Computed values

At the r2SCAN+U level, Cu3Ti2Ta2O12 in Pn-3, cubic shows a B_0 of 234 GPa.

At the r2SCAN+D4 level, W2MoS6 in Cmcm, orthorhombic shows a shear modulus of 40 GPa and a Young's modulus E of 97 GPa.

At the HSE06 level, Hf6SnO13 in P-1, triclinic shows a computed band gap of 3.23 eV.

According to HSE06, ZrPb2 in P6222 has a magnetic moment of 0.00 μ_B/atom.

According to r2SCAN+rVV10, ScHf2S6 in P-3m1, trigonal has a volume of 22.1 A^3/atom.

According to r²SCAN, a (11-1)-oriented Lu16O23 surface in P1, triclinic has a specific surface energy of 1.14 J/m².

According to r²SCAN, Ti2NbTc3 in Cmmm, orthorhombic has a ρ_calc of 8.78 g cm⁻³, an energy relative to competing phases of 3 meV atom⁻¹, an E_coh per atom of 6.28 eV atom⁻¹ and a Fermi-level density of states of 0.75 per eV per atom.

According to r²SCAN, Sc3Co in Pnma has a volume of 20.1 A^3/atom.

At the r²SCAN level, NaTa2N3 in P63/mmc, hexagonal shows a B_0 of 161 GPa.

According to r2SCAN+D4, Bi2NbO5Cl in P-1 has a B_0 of 66 GPa.

According to r²SCAN, Nb3Cu2Tl2 in I4/mmm, tetragonal has a volume of 18.8 A^3/atom.

At the r²SCAN level, AcRh in P63/mmc, hexagonal shows a ρ_calc of 10.08 g cm⁻³, an energy relative to competing phases of -95 meV atom⁻¹, an E_coh per atom of 5.22 eV atom⁻¹ and a Fermi-level density of states of 0.26 per eV per atom.

According to r²SCAN, Pt3Cu2 in P3m1, trigonal has a volume of 14.0 A^3/atom.

At the r²SCAN level, Y3Ni2CuSi5Se in Pmmn, orthorhombic shows a magnetic moment of 0.00 μ_B/atom.

According to r²SCAN, a neutral Nb vacancy in Nb13Co11Ge12 in Pm (Nb-rich) has an E_form of -0.18 eV.

According to r²SCAN, Ti3Sn2O8 in R32, rhombohedral has a computed band gap of 1.69 eV.

According to r2SCAN+rVV10, Zr5Mo11TcSbO48 in Cm, monoclinic has a volume of 15.2 A^3/atom.

At the r2SCAN+U level, Ba3Ni2Cr(P2O7)3 in P-1, triclinic (remark: the magnetic order is undecided) shows a maximum atomic magnetic moment μ_max of 3.12 μB, a magnetization of 0.11 T and a lowest energy among non-FM spin configurations, referenced to FM of -3 meV per magnetic atom.

At the r²SCAN level, Ti5N6 in P3, trigonal shows an enthalpy of formation of -1.76 eV atom⁻¹.

At the r²SCAN level, ScHfW3C5 in P3m1, trigonal shows a ρ_calc of 12.63 g cm⁻³, an energy relative to competing phases of 29 meV atom⁻¹, an E_coh per atom of 7.69 eV atom⁻¹ and a Fermi-level density of states of 0.36 per eV per atom.

According to r²SCAN, a (110)-oriented Ag23S8Br8Cl surface in Pm, monoclinic (remark: perhaps lowered by a distortion) has a specific surface energy of 0.22 J/m².

At the r2SCAN+U level, YBi3O6 in P-1, triclinic shows a B_0 of 36 GPa.

According to r²SCAN, Y6Cu16Al7 in Fm-3m, cubic has a volume of 15.9 A^3/atom.

At the G0W0@r2SCAN (with r2SCAN's spin-orbit coupling added) level, NaScTe2 in R-3m shows a computed smallest direct gap from G0W0 with spin-orbit coupling of 2.31 eV and a computed offset of the smallest direct gap above the band gap in G0W0 with SOC of 0.66 eV.

At the HSE06, as a correction to r2SCAN+rVV10 level, a (0001)-oriented ZnSnS2Cl2 surface in P-3m1, trigonal shows an ionization energy of the lowest-energy surface (HSE06) of 7.27 eV and a HSE06 electron affinity of 4.81 eV.

At the r²SCAN level, interstitial H in Nb2MoGe in P42/mmc (remark: in a cell of 8 atoms) shows a single-atom hydrogen binding energy in the host of -0.02 eV and a volume change on inserting one H atom of 3.3 Å^3.

According to HSE06 with spin-orbit coupling where it matters, at 300 K, AgMgBeAlTe4 in I-4 has a density of states effective mass of holes calculated with the HSE06 hybrid functional of 0.66 mₑ.

At the HSE06 level, InGaTeSe in P-6m2, hexagonal shows a computed band gap of 1.05 eV.

At the r²SCAN level, Zn2Ti3O8 in P63mc, hexagonal shows an enthalpy of formation of -2.78 eV atom⁻¹.

At the r²SCAN level, Ba3TiS5 in I4/mcm, tetragonal shows a magnetic moment of 0.00 μ_B/atom.

At the r²SCAN level, Ru7Cu in P-3m1 shows an enthalpy of formation of 0.04 eV atom⁻¹.

At the r²SCAN level, RbAlW2O8 in P-3m1, trigonal shows a computed lowest direct bandgap of 5.21 eV.